DFT results

According to PBEsol, ordered Cd$_{0.25}$Hg$_{0.75}$Te(11-20) (space group R3m) (d$_{slab}$ = 6.9 Å) has a calculated smallest valence-to-conduction band gap at the same k-point of 0.902 eV.
According to rev-vdW-DF2, a sheet of TaSSe (space group R3m) (2 layers) has a density of electronic states g(E) within roughly 0.2 eV on either side of the Fermi level of 0.806 states/eV per atom.
At the PBEsol level, gold-site silver (Ag$_{\mathrm{Au}}$) (next to 12 Au) in RhAu$_{7}$ (space group Fm-3m) (sublattice concentration 1/28) shows a density of electronic states g(E) within roughly 0.4 eV on either side of the Fermi level of 0.574 states/eV per atom.
At the PBEsol level, LaRh$_{6}$In$_{5}$(0 1 0) (space group Cmmm) (d$_{slab}$ = 20.4 Å) shows an E$_{surf}$ of 1.4 J/m^2.
According to PBEsol, Hf$_{2}$Pt$_{2}$ZnCd (space group P-1) has a calculated band-gap energy of 0.0 eV.
At the r2SCAN level, a neutral lanthanum vacancy (V$_{\mathrm{La}}$) in MgLaSn (space group P31m) (27-atom supercell, referenced to the pure elements) shows a formation enthalpy of 2.2 eV.
At the r²SCAN+rVV10 level, Hf$_{3}$ZrAu$_{4}$In$_{2}$ (space group Amm2) shows a V/N of 20 Å^3/atom.
At the MACE-MPA-0 (machine-learned potential) level, Sc$_{6}$Ru$_{5}$ (space group Immm) shows a V/N of 18 Å^3/atom.
According to HISS, the (100) surface of Ti2Co2In (space group P4/mbm) (10.5 Å film) (remark: doubtful: it includes the strain energy of another functional's geometry) has an E$_{surf}$ of 2.1 J/m^2.
At the r²SCAN+rVV10 level, HfTaSeTeS$_{2}$ (space group Pm) shows a V/N of 24 Å^3/atom.
At the SG4 level, Mg$_{2}$ZrTiO$_{6}$ (space group R3) (remark: doubtful) shows an average electron effective mass of 2.31 m_0.
At the rev-vdW-DF2 level, a sheet of Pt2S3Se (space group C2/m) (1 layer) (remark: doubtful) shows a hole eff. mass (directional harmonic avg.) of 0.728 m_0.
At the PBEsol level, La4YGa5 (space group P4/mmm) shows a density of electronic states g(E) within roughly 0.2 eV on either side of the Fermi level of 0.584 states/eV per atom.
According to SevenNet-l3i5 (machine-learned potential), niobium-site manganese (Mn$_{\mathrm{Nb}}$) (site 3 of 3) in TaNb$_{5}$Mo$_{6}$ (space group C2/m) (sublattice concentration 1/10) has a substitution energy of 0.4 eV.
According to MACE-MPA-0 (machine-learned potential), ZrNbSb(1 0 0) (space group Pnma) (d$_{slab}$ = 14.7 Å) has an E$_{surf}$ of 1.9 J/m^2.
At the PBEsol level, GdOs$_{2}$Si$_{2}$ (space group I4/mmm) shows a density of electronic states g(E) within roughly 0.2 eV on either side of the Fermi level of 0.605 states/eV per atom, a spin polarisation of the electronic states near the Fermi level of -11.94 % and a highest spin magnetic moment among all atomic sites of 7.006 μB.
According to HSE06, ScAgTe$_{2}$(0 0 1) (space group P-42$_{1}$m) (d$_{slab}$ = 13.7 Å) has a calculated smallest valence-to-conduction band gap at the same k-point of 1.532 eV.
According to LDA, TiCo(0 0 1) (space group Cmcm) (d$_{slab}$ = 6.0 Å) (remark: doubtful: it includes the strain energy of another functional's geometry) has an E$_{surf}$ of 2.6 J/m^2.
At the PBEsol+DMFT level, ScNiAlN(1 0 0) (space group P4/nmm) (d$_{slab}$ = 6.6 Å) shows a calculated band-gap energy of 0.0 eV.
According to r2SCAN, tantalum-site hafnium (Hf$_{\mathrm{Ta}}$) in TiTaMoAl (space group P4mm) (sublattice concentration 1/8) has a unit-cell edge length a of 3.283 angstrom, a lattice constant c of 6.117 angstrom, a mean distance between the dopant and its 14 nearest neighbours of 2.992 angstrom and a lattice volume change on a per-atom basis of 0.701 %.
At the PBEsol level, MnP-type ZrTe shows a density of electronic states g(E) within roughly 0.4 eV on either side of the Fermi level of 0.482 states/eV per atom, a Voigt–Reuss–Hill shear modulus of 50.01 GPa, a modulus of elasticity (Hill average) of 128.5 GPa, a Poisson's ratio (Voigt–Reuss–Hill average) of 0.284, a longitudinal sound velocity v$_{l}$ (polycrystalline) of 4.656 km/s and a transverse sound velocity v$_{t}$ of the polycrystalline aggregate of 2.556 km/s.
According to r2SCAN, a neutral aluminum interstitial (Al$_{\mathrm{i}}$) in BaPt$_{4}$Al$_{6}$ (space group P-6m2) (33-atom supercell, referenced to the pure elements) has a formation enthalpy of 2.2 eV.
According to r2SCAN, Pt12AlGa3 (space group P-42m) has a V/N of 15 Å^3/atom.
At the TASK level, lithium-site manganese (Mn$_{\mathrm{Li}}$) (site 2 of 2) in Li$_{6}$CoO$_{4}$ (space group P4$_{2}$/nmc) (4.17% Mn doping) shows a total magnetic moment per cell of 16 μB and a highest spin magnetic moment among all atomic sites of 4.098 μB.
According to PBEsol, indium-site mercury (Hg$_{\mathrm{In}}$) in a sheet of InSbO$_{3}$ (sublattice concentration 1/6) has a total magnetic moment per cell of 0.925 μB and a highest spin magnetic moment among all atomic sites of 0.076 μB.
According to HISS, a neutral silicon-on-carbon antisite defect (Si$_{\mathrm{C}}$) in Sn$_{2}$Si$_{5}$C (space group Pm) (32-atom supercell) has a density of electronic states g(E) within roughly 0.4 eV on either side of the Fermi level of 0.111 states/eV per atom.
At the r²SCAN+D3(BJ) level, a 2D slab of ordered MoSe$_{1.5}$Te$_{0.5}$ (space group C2/m) (2 monolayers) shows a CBM depth below vacuum of 3.7 eV.
According to r²SCAN+SOC, Ca$_{2}$PtPd$_{3}$Si$_{4}$ (space group C222) has a density of electronic states g(E) within roughly 0.4 eV on either side of the Fermi level of 0.409 states/eV per atom.
At the optB88-vdW level, Ag$_{3}$Au$_{5}$Sn (space group Imm2) (remark: doubtful: it includes the strain energy of another functional's geometry) shows a ΔE$_{mix}$ vs. I4/mmm Ag$_{8}$Sn and I4/mmm Au$_{8}$Sn of -51.09 meV per atom.
At the LDA level, a neutral Pd vacancy in MgRhPdGa (space group F-43m) (32-atom cell) shows a density of electronic states g(E) within roughly 0.4 eV on either side of the Fermi level of 0.367 states/eV per atom.
At the PBEsol level, gallium-site lead (Pb$_{\mathrm{Ga}}$) (5-fold site) in Sr$_{2}$AgZn$_{4}$Ga$_{3}$ (space group C222) (sublattice concentration 1/9) shows a density of electronic states g(E) within roughly 0.4 eV on either side of the Fermi level of 0.425 states/eV per atom.
According to HSE06, Al$_{2}$GeO$_{5}$(0 0 1) (space group Cmcm) (d$_{slab}$ = 14.2 Å) has an average distance from each atom to its closest neighbor of 1.807 angstrom, a film thickness (nucleus to nucleus) of 12.46 angstrom and a min. internuclear distance of 1.711 angstrom.